DFT results

We ran r2SCAN+rVV10//rev-vdW-DF2 on the reaction SiH4* + Cl* → SiH3* + HCl* on Ni/Si-terminated NiSi(010) (axes b < a < c) (remark: not checked against measurements; a pose with a barely broken bond is lower) and found that its reaction energy (each species adsorbed separately) is 1.17 eV. We ran PBE0-D3(BJ)/SMD//B3LYP-D4 on water attack facilitated by H2SO4(aq) on the SiN_x model cluster Si(OH)3-N(SiH3)2 with rupture of the Si–N bond (3 further explicit waters, etchant at 1 mol/L, its parts already together, associative path) (remark: this method missed its lab check; ωB97M-V's Si-N barriers are far below those from measured etch rates) and found that its Gibbs energy barrier at 25 °C (largest rise from the reactants or any minimum reached first) is 55.4 kJ/mol and its log10 of the Eyring rate per bond in s⁻¹ (25 °C, 1 mol/L of preassociated etchant) is 3.1. We ran LAK ΔSCF on r2SCAN geometries on an O atom (neighbours Zn at 1.92 Å (which has 4 O), In at 2.04 Å (4 O), In at 2.11 Å (5 O); 3.0 Å from the defect) at an O vacancy (charge 0; the missing O was bonded to 2 In and 1 Ga; nearest metals Ga at 1.6 Å, In at 1.8 Å, In at 2.4 Å, Ga at 3.4 Å and In at 3.6 Å) in amorphous InGaZnO4 with a low mass density of 4.75 g cm⁻³ (remark: not checked against measurements; a learned potential made the glass) and found that its core-level O 1s binding-energy shift (relative to its element's mean in the defect-free film) is -0.12 eV. When a substitutional carbon impurity at the oxygen site in monoclinic hafnia [P21/c] (on the O site with 3 Hf neighbours at a mean 2.08 Å, net spin 0 μB at charge +4 and 1 μB at charge +3, in a metastable form at charge +4) is calculated with HSE (remark: it has rearranged away from the named sites; the host also self-traps holes; such barriers missed their lab check, and real ones can be far lower), the classical capture barrier from the configuration-coordinate curves (hole capture at charge +3) is 0.22 eV and the Marcus capture barrier (hole capture at charge +3) is 0.20 eV.